First-principles data

PET-OMat-S (machine-learned potential) predicts that trigonal AuCoCu3In (space group No. 156) has an elastic modulus C11 of 182.3 GPa, an elastic modulus C12 of 98.30 GPa, an elastic modulus C13 of 75.64 GPa, an elastic modulus C33 of 194.7 GPa and an elastic modulus C44 of 14.26 GPa.

GLLB-SC gives triclinic C6H8B2Te4 (space group No. 2) (external pressure of 1 GPa) a theoretical E_gap of 2.25 eV.

HSE06 hybrid DFT predicts that MnPdP (space group Pmmn) (spins parallel) has a DOS near EF (about ±0.4 eV) of 0.274 states/eV per atom, a degree of spin polarisation around EF of 1.51 % and a largest single-site spin moment (m_max) of 2.808 μB.

HSE06 hybrid DFT gives orthorhombic Mo3Nb3W2 (space group No. 71) ((001) plane strained biaxially by -1%) a DOS near EF (about ±0.2 eV) of 0.389 states/eV per atom, an elastic strain energy of 4.474 meV/atom and a mean in-plane stress σ∥ (positive = tensile) of -4.563 GPa.

DFT (PBEsol) gives triclinic Ga2HgSSe3 (space group No. 1) an E_form of -0.52 eV per atom.

DFT-LDA gives Cl (space group C2/m) a theoretical E_gap of 1.32 eV.

rev-vdW-DF2 gives monoclinic CrMn2Te6 (space group No. 12) an E_form of -0.19 eV per atom.

evGW0@PBEsol predicts that NaBiAg2Cl6 (space group R3) (at 6 GPa) has a theoretical E_gap of 4.83 eV.

HSE06 hybrid DFT predicts that BaMg2LaFe (space group P4/mmm) has a DOS near EF (about ±0.2 eV) of 0.488 states/eV per atom.

HSE06 hybrid DFT gives cubic CoV7 (space group No. 229) an average volume per atom of 12.5 Å^3/atom.

revTPSS gives rutile O2V (space group No. 136) a DOS near EF (about ±0.2 eV) of 0.471 states/eV per atom, a degree of spin polarisation around EF of 99.75 % and a largest single-site spin moment (m_max) of 1.043 μB.

v2-sregTM predicts that cubic CoFeGaV (space group No. 216) has a DOS near EF (about ±0.4 eV) of 0.629 states/eV per atom, a degree of spin polarisation around EF of 75.38 % and a largest single-site spin moment (m_max) of 0.634 μB.

DFT (PBEsol) gives AuSi2 (space group Pbca) an E_form of -0.01 eV per atom.

In experiments on Cu2ZnGeS4 (orthorhombic wurtz-stannite, Pmn21), the density is 4.35 g/cm³ (calculated from X-ray cell). HSE06 hybrid DFT predicts that Cu2ZnGeS4 (space group Ama2) has a cell parameter a of 7.577 Å, a b-axis length of 7.561 Å, a c of 10.54 Å, a density ρ of 4.325 g/cc, a nearest-neighbor distance averaged over all atoms of 2.260 Å and a d_min(Ge–first shell) of 2.193 Å.

AM05 gives hexagonal AlRu3SbY (space group No. 187) (remark: doubtful: it includes the strain energy of another functional's geometry) an E_form of -0.26 eV per atom.

DFT (PBEsol) gives rhombohedral AsCdCs2K2P (space group No. 166) (ordered R-3m structure with 100% unlike-atom pairs) a CBM effective mass of 0.28 m_0.